Simulation summary

orthorhombic AgGaS$_{2}$, Co$_{Ga}$ by r2SCAN with HSE06 band edges → unpaired electron count at charge +1 5, unpaired electron count at charge 0 4, unpaired electron count at charge -1 3
alpha-Li$_{3}$BO$_{3}$, V$_{O}$, Wyckoff position 4e at (0.47, 0.14, 0.4) by r2SCAN with HSE06 band edges → unpaired electron count at charge +2 0.00, unpaired electron count at charge +1 1, unpaired electron count at charge 0 0.00, unpaired electron count at charge -1 1, unpaired electron count at charge -2 0.00
zircon-type YAsO$_{4}$, As$_{i}$ by r2SCAN with HSE06 band edges → unpaired electron count at charge -3 0.00
ordered Ba$_{0.75}$Sr$_{0.25}$O (No. 65), V$_{O}$, lattice site 4i, frac. coords [0, 0.26, 0] by r2SCAN with HSE06 band edges (remark: further charges may be stable) → unpaired electron count at charge +2 0.00, unpaired electron count at charge +1 1
C18H18Br2N2 (P21/c), C vacancy, site 4e at 0.19 0.09 0.39 by r2SCAN+rVV10 with HSE06 band edges → unpaired electron count at charge 0 0.00, unpaired electron count at charge -1 1, unpaired electron count at charge -2 0.00
In6 Mo1 O12 (No. 148), Mg$_{In}$ by r2SCAN with HSE06 band edges → unpaired electron count at charge +1 0.00, unpaired electron count at charge 0 1, unpaired electron count at charge -1 0.00
Ba1 F6 Sr2 (No. 139), La$_{Sr}$ by r2SCAN with HSE06 band edges (remark: further charges may be stable) → unpaired electron count at charge +1 0.00, unpaired electron count at charge 0 1
Bi2 O2 S3 Sr2 (No. 12), V$_{Bi}$ by r2SCAN with HSE06 band edges (remark: further charges may be stable) → unpaired electron count at charge +3 0.00, unpaired electron count at charge +1 0.00, unpaired electron count at charge -2 1, unpaired electron count at charge -3 0.00
Ag2 O11 Ta4 (No. 167), Ag$_{i}$ by r2SCAN with HSE06 band edges → unpaired electron count at charge +2 1, unpaired electron count at charge +1 0.00, unpaired electron count at charge -1 0.00
Mg2 O3 Zn1 (No. 36), Ce$_{Zn}$ by r2SCAN with HSE06 band edges (remark: further charges may be stable) → unpaired electron count at charge +2 0.00, unpaired electron count at charge +1 1
Ag1 F6 Mg1 Y1 (No. 102), Zr$_{Y}$ by r2SCAN with HSE06 band edges → unpaired electron count at charge +1 0.00, unpaired electron count at charge 0 1, unpaired electron count at charge -1 0.00
F6 Rb2 Th1 (No. 189), V$_{Rb}$ by r2SCAN with HSE06 band edges (remark: further charges may be stable) → unpaired electron count at charge 0 1, unpaired electron count at charge -1 0.00
3C-SiC (No. 216), Zn$_{Si}$ by r2SCAN with HSE06 band edges (remark: further charges may be stable) → unpaired electron count at charge 0 2, unpaired electron count at charge -1 1, unpaired electron count at charge -2 0.00
Hg4BeSe5 (I-4), V on Hg's site by r2SCAN+rVV10 with HSE06 band edges (remark: further charges may be stable) → unpaired electron count at charge +1 2
Ba1 O21 V8 (No. 2), W$_{V}$, lattice site 2i, frac. coords [0.46, 0.18, 0.08] by r2SCAN with HSE06 band edges (remark: further charges may be stable) → unpaired electron count at charge +1 0.00, unpaired electron count at charge 0 1
Al2 O5 Si1 (No. 58), N$_{O}$, Wyckoff position 4g (0.42, 0.64, 0) by r2SCAN with HSE06 band edges (remark: further charges may be stable) → unpaired electron count at charge +2 1, unpaired electron count at charge 0 1, unpaired electron count at charge -1 0.00